Calculated properties

| formula | space group | theory | volume [Å³/atom] |
|---|---|---|---|
| monoclinic Cr1 Se4 U1 | P2/m | r²SCAN+rVV10 | 25.5 |
| Er2FeGa8 | P4/mmm | r²SCAN | 17.6 |
| Pr2Tb3Si4 | Pnma | r²SCAN | 24.6 |
| GdCuO3 | R-3c | HSE | 10.8 |